Simulation summary

* perovskite-type ScRh$_{3}$B(111) surface: r2SCAN+rVV10 γ$_{surf}$ 2.61 J/m2
* Co$_{4}$Pd$_{3}$ (space group I4/mmm, #139): DFT (r2SCAN) shear elastic modulus 83 GPa, tensile modulus 218 GPa
* TiTaC$_{2}$ (space group P4/mmm, #123), B as a dilute alloying solute: DFT (r2SCAN) heat of solution of boron on the carbon sublattice -0.38 eV, ΔH$_{sol}$(B on C site) at saturation 0.70 eV, ΔV per B-for-C substitution 2.0 Å3
* Sc$_{2}$Au$_{2}$Tl(100) surface (space group P4/mbm, #127): r2SCAN+rVV10 γ$_{surf}$ 1.46 J/m2
* KAg2AsO4 (space group I-42m): DFT (r2SCAN) density ρ 5.34 g/cm³, decomposition energy ΔE$_{d}$ (compound minus competing phases) -12 meV per atom, E$_{coh}$ 3.73 eV per atom
* Cs2HgF4 (space group I4/mmm): r2SCAN+rVV10 net magnetic moment μ 0.00 Bohr magnetons per atom
* Rh$_{2}$PtSn$_{4}$(510) surface (space group C2/m, #12): DFT (r2SCAN) γ$_{surf}$ 1.05 J/m2
* Tm$_{2}$GaTe (space group Cmcm, #63): DFT (r2SCAN) volume 25.1 A^3/atom
* Ga$_{7}$Al$_{8}$SiSb$_{16}$ (space group P1, #1): HSEsol volume 28.5 A^3/atom
* YGa$_{7}$Al$_{24}$N$_{32}$(010) surface (space group Cm, #8): DFT (r2SCAN) γ$_{surf}$ 2.31 J/m2
* FeIr4 (space group I4/m): DFT (r2SCAN) degree of current spin polarization (negative when minority-spin dominated) 0.00 %, lowest Drude plasma frequency in any crystal direction 3.59 eV, ω$_{p}$ (maximum over directions) 3.85 eV, resistivity–mean free path product 12.3 10⁻¹⁶ Ω m², (ρλ)_min (best transport axis) 11.5 10⁻¹⁶ Ω m², highest ρλ among the transport axes 12.8 10⁻¹⁶ Ω m²
* Cu2CdSiTeSe3 (space group Cm): DFT (r2SCAN) density ρ 5.54 g/cm³, decomposition energy ΔE$_{d}$ (compound minus competing phases) 20 meV per atom, E$_{coh}$ 3.33 eV per atom
* BaSb2B2O7 (space group R32): hybrid DFT (HSE06) calculated E$_{g}$^dir 4.07 eV, calculated fundamental gap including spin–orbit effects 3.53 eV
* Ba$_{5}$YO$_{6}$ (space group C2/m, #12): r2SCAN+rVV10 volume 19.3 A^3/atom
* Ba$_{17}$Ca$_{9}$PdO$_{27}$ (space group Cm, #8): PBE0 net magnetic moment μ 0.00 Bohr magnetons per atom
* Cs$_{2}$TaNiSe$_{4}$ (space group C2/c, #15): r2SCAN+rVV10 formation energy from the elements -1.11 eV per atom